DFT results

r2SCAN+rVV10 run on antipolar Pbca phase of Hf0.5Zr0.5O2 with Tb substituted on 18.8% of the cation sites and 4.69% of the O sites vacant for charge compensation, no applied stress, one SQS realization with cell contents Hf13Zr13Tb6O61 (remark: the antipolar phase is strongly distorted; a more distorted form of the stress-free antipolar phase is lower) finished: CN_eff(Tb) = 6.7, average first-shell bond length of Tb = 2.307 Å, CN_eff(Hf) = 6.6, average first-shell bond length of Hf = 2.132 Å, CN_eff(Zr) = 6.5, average first-shell bond length of Zr = 2.142 Å